DFT results

Formula, Symmetry, Case, Theory, Result
TiWNi2Si2, P21/m, "Cu substituting for Ni (site 2 of 2), 1 in 8", r2SCAN, lattice constant a 6.100 Å; unit-cell edge length b 3.618 Å; c 6.951 Å; mean dopant–neighbour distance over the 4 closest atoms 2.322 Å; volume change per atom 0.520 %
V3Au2, "I4/mmm, #139", -, PBEsol, C33 239.5 GPa; C44 63.31 GPa; ν (Hill average) 0.365; polycrystalline longitudinal sound velocity 4.670 km/s; polycrystalline shear wave velocity 2.156 km/s; Debye temperature from elastic wave velocities 296.4 K
Hf6VAs2, "P-62m, #189", -, r2SCAN, E_form -0.56 eV/atom
Hf3TiAl8, R3m, "Nb substituting for Ti, 1 in 4", HSE06, substitution energy 0.15 eV